DFT results

Within r2SCAN, tetragonal Pt2PdMn (#139) is found to have a magnitude of the Pd quadrupole coupling constant of 55.7 MHz and a maximum palladium nuclear quadrupole resonance (NQR) frequency of 16.7 MHz. Within r2SCAN, Ca2LaZn6 (P6/mmm) is found to have a magnitude of the La quadrupole coupling constant of 36.2 MHz, a maximum lanthanum nuclear quadrupole resonance (NQR) frequency of 7.76 MHz, a V_zz at the Zn nucleus of 7.40 ×10²¹ V/m², an asymmetry parameter of the electric field gradient at Zn of 0.21, a magnitude of the Zn quadrupole coupling constant of 21.8 MHz and a maximum zinc nuclear quadrupole resonance (NQR) frequency of 6.49 MHz. Within r2SCAN, orthorhombic NiZr4N2 (#63) is found to have a magnitude of the N quadrupole coupling constant of 0.135 MHz and a maximum nitrogen nuclear quadrupole resonance (NQR) frequency of 0.106 MHz. Within r2SCAN, tetragonal ZnIr3La2P4 (#115) is found to have a magnitude of the Zn quadrupole coupling constant of 3.37 MHz and a maximum zinc nuclear quadrupole resonance (NQR) frequency of 1.01 MHz. Within r2SCAN, VNi6Cu2 (P-62m) is found to have a magnitude of the Cu quadrupole coupling constant of 1.80 MHz and a maximum copper nuclear quadrupole resonance (NQR) frequency of 0.899 MHz. Within r2SCAN, tetragonal Ru3Nb2Sc (#123) is found to have a magnitude of the Nb quadrupole coupling constant of 6.17 MHz and a maximum niobium nuclear quadrupole resonance (NQR) frequency of 1.03 MHz. Within r2SCAN, orthorhombic KRbF3 (#74) is found to have a magnitude of the K quadrupole coupling constant of 1.58 MHz and a maximum potassium nuclear quadrupole resonance (NQR) frequency of 0.864 MHz. Within r2SCAN, Cs2Cu2F7 (C2/m) is found to have a magnitude of the Cu quadrupole coupling constant of 99.2 MHz and a maximum copper nuclear quadrupole resonance (NQR) frequency of 50.5 MHz. Within r2SCAN, tetragonal Sn4Pd4Sr (#87) is found to have a magnitude of the Pd quadrupole coupling constant of 60.3 MHz, a maximum palladium nuclear quadrupole resonance (NQR) frequency of 16.6 MHz, a V_zz at the Sn nucleus of -6.10 ×10²¹ V/m² and an asymmetry parameter of the electric field gradient at Sn of 0.74. double perovskite NbYbBa2O6 was studied in r2SCAN, where its magnitude of the Nb quadrupole coupling constant equals 2.27 MHz, its maximum niobium nuclear quadrupole resonance (NQR) frequency equals 0.379 MHz, its V_zz at the O nucleus equals -0.63 ×10²¹ V/m², its asymmetry parameter of the electric field gradient at O equals 0.38, its magnitude of the O quadrupole coupling constant equals 0.389 MHz and its maximum oxygen nuclear quadrupole resonance (NQR) frequency equals 0.114 MHz. Within r²SCAN+U, triclinic InNi2GeO6 (#1) is found to have a magnitude of the Ge quadrupole coupling constant of 20.3 MHz and a maximum germanium nuclear quadrupole resonance (NQR) frequency of 3.34 MHz. tetragonal AlPd5Nb (#123) was studied in r2SCAN, where its magnitude of the Al quadrupole coupling constant equals 0.992 MHz and its maximum aluminum nuclear quadrupole resonance (NQR) frequency equals 0.298 MHz.